Simulation summary

[r2SCAN+rVV10] otherwise Cl-covered Ge(001)-2×1, reaction GeCl2(g) → GeCl2* (addition to dangling bonds; the Ge atom bridges the two sites) at the two atoms of one dimer (bare Ge and bare Ge), 2.56 nm² cell: length of the shorter of the two new Ge–Ge bonds in the product = 2.47 Å, larger of the two new Ge–Ge bond distances in the product structure = 2.47 Å